Simulation summary

Formula  Symmetry  System  Theory  Remark  Result
MoV2CrN4  P3m1, No. 156  -  HSE06  doubtful: it includes the strain energy of another functional's geometry  E_form -0.67 eV atom⁻¹
HfSe  I41md  (100) surface, 10.6 Å film  r2SCAN+rVV10  -  conduction band minimum below the vacuum level 4.14 eV